Computed values

With r2SCAN, we obtain for Ba₂B₂O₅ in P2₁/c a bulk modulus of 66 GPa.
With r2SCAN+rVV10, we obtain for C₆H₁₆Cl₂N₂Pd in Cc a conduction-band effective mass at 3° from the a axis of 1.8 mₑ, an electron effective mass along b of 9.6 mₑ and an electron effective mass at 3° from the normal to the ab plane of 35 mₑ.
With HSE06, we obtain for K2InGaO4 in I-4 a calculated direct band gap of 3.83 eV and a calculated band-gap energy (incl. SOC) of 3.83 eV.
Calculations on NaScP2O7 in P21/c with r2SCAN yield an elastic stiffness C46 of -10.9 GPa.
With r2SCAN+rVV10 shifted to the HSE06 gap, we obtain for C₂H₁₀Li₂N₂O₈S₂ in C2/c a direct absorption edge (α = 1 μm⁻¹) of 8.37 eV, a calculated offset of the absorption onset above the band gap of 0.56 eV, a direct absorption edge (α = 10 μm⁻¹) of 9.53 eV, a direct absorption coefficient at 589 nm of 0.00 per μm and an ideal solar conversion efficiency of a 0.5 micron thick PV cell without phonon-assisted absorption of 0.0 %.
Calculations on Y5AlS4 in I4/m with r2SCAN (remark: metallic, and in good metals electrons carry most of the heat) yield a Pugh's ductility index (B/G) of 1.55, a longitudinal speed of sound of 5.85 km s⁻¹, a S-wave velocity VS of 3.44 km s⁻¹, a mean acoustic wave velocity of 3.82 km s⁻¹, a Debye temperature θD of 403 K and a κ_min of 0.89 W/m-K.
With r2SCAN+rVV10, we obtain for InTe in Pm3̄m an In 5s PDOS at EF (states/eV/In atom) of 0.20, an In 5p PDOS at EF (states/eV/In atom) of 0.094, a Te 5s PDOS at EF (states/eV/Te atom) of 0.015 and a Te 5p PDOS at EF (states/eV/Te atom) of 0.83.
Calculations on Na3Tl3PuBr8 in R-3m with r2SCAN+rVV10 yield a net magnetization of 0.0 Bohr magnetons per atom.
With r2SCAN, we obtain for Zr3Au4 in I4/mmm (remark: metallic, and in good metals electrons carry most of the heat) a Pugh's ductility index (B/G) of 2.51, a longitudinal speed of sound of 4.18 km s⁻¹, a S-wave velocity VS of 2.13 km s⁻¹, a mean acoustic wave velocity of 2.39 km s⁻¹, a Debye temperature θD of 265 K and a κ_min of 0.65 W/m-K.
Calculations on NdCu2Ge2 in I4/mmm with r2SCAN yield an interband imaginary permittivity ε″ at 3 eV of 13 and an interband imaginary permittivity ε″ at 5 eV of 9.8.
Calculations on SO₃ in P2₁/c with r2SCAN+rVV10 yield a Pugh's ductility index (B/G) of 1.51, a longitudinal speed of sound of 3.51 km s⁻¹, a S-wave velocity VS of 2.08 km s⁻¹, a mean acoustic wave velocity of 2.31 km s⁻¹, a Debye temperature θD of 294 K and a κ_min of 0.78 W/m-K.
Calculations on Sc₂Pd₁₂Ge₇ in P6̄ with r2SCAN yield a D(EF) of 0.29 per eV per atom.
With r2SCAN, we obtain for Tl₂Al₂Sb₂O₇ in P3̄m1 an avg. Bader charge (Tl) of 0.79 e, an avg. Bader charge (Al) of 2.57 e, an avg. Bader charge (Sb) of 1.86 e and an avg. Bader charge (O) of -1.49 e.
Calculations on ordered ZrAuIn₀.₅Al₀.₅ in Pm with r2SCAN yield a 5p orbital population per In atom (occupied states) of 2.6, a DOS-weighted average of E − E_VBM over occupied In 5p states of -1.97 eV, a 3p orbital population per Al atom (occupied states) of 2.6 and a DOS-weighted average of E − E_VBM over occupied Al 3p states of -2.01 eV.
With r2SCAN, we obtain for Hf2RhAl3 in R-3m a ρλ along the worst axis of 15.6 ×10⁻¹⁶ Ω m².
Calculations on AgCrSnSe₄ in Imma with HSE06 yield a calculated E_gap of 0.6 eV.
Calculations on HoPdGa in Pnma with r2SCAN yield an elastic stiffness C44 of 46.4 GPa, an elastic stiffness C55 of 12.4 GPa and an elastic stiffness C66 of 21.3 GPa.
With r2SCAN+rVV10 shifted to the HSE06 gap, we obtain for RbTlCaBr₆ in P3̄1c a long-wavelength limit of the optical refractive index n∞ of 1.86, an electronic dielectric constant of 3.46, a refractive index at a wavelength of 589 nm of 1.96, a Δn(λ → ∞) of 0.024, an optical anisotropy Δn (589 nm) of 0.041 and a νd of 8.6.
Calculations on InF in Aem2 with r2SCAN + spin-orbit coupling yield a SOC-induced valence-band spin splitting of 0.00 meV, a k-linear spin-splitting coefficient of the valence band of 0.10 eV Å and a conduction-band spin splitting Δc of 25 meV.
With r2SCAN, we obtain for ScNiIn₂ in Cmcm a rigidity modulus of 44.5 GPa, a tensile modulus of 116 GPa, a Poisson ratio (ν) of 0.30, a volumetric mass density of 7.29 g/cm^3, a bulk modulus of 97.5 GPa and a universal anisotropy index A^U of 1.5.
With r2SCAN+rVV10, we obtain for C₈H₁₇Cl₄N₃O₄Sn in Ima2 a distance between the nearest nitrogen and hydrogen atoms of 1.03 Å, a distance between the nearest hydrogen and carbon atoms of 1.09 Å, a distance between the nearest carbon and oxygen atoms of 1.22 Å, a distance between the nearest hydrogen and chlorine atoms of 2.05 Å, a distance between the nearest tin and oxygen atoms of 2.11 Å and a distance between the nearest tin and chlorine atoms of 2.38 Å.
Calculations on ordered Rb₀.₅K₁.₅CdPb in Pm with r2SCAN yield an avg. Bader charge (Rb) of 0.69 e, an avg. Bader charge (K) of 0.73 e, an avg. Bader charge (Cd) of -0.28 e and an avg. Bader charge (Pb) of -1.15 e.
Calculations on Pd₆PtAg₂ in C2/m with r2SCAN yield an elastic stiffness C11 of 232 GPa, an elastic stiffness C12 of 143 GPa, an elastic stiffness C13 of 120 GPa, an elastic stiffness C22 of 205 GPa, an elastic stiffness C23 of 150 GPa and an elastic stiffness C33 of 232 GPa.
With r2SCAN, we obtain for Ti₅FeIr₄ in P4/mmm an interband imaginary permittivity ε″ at 0.5 eV of 40, an interband imaginary permittivity ε″ at 0.75 eV of 45, an interband imaginary permittivity ε″ at 1 eV of 28, an interband imaginary permittivity ε″ at 1.25 eV of 23, an interband imaginary permittivity ε″ at 1.5 eV of 24 and an interband imaginary permittivity ε″ at 2 eV of 26.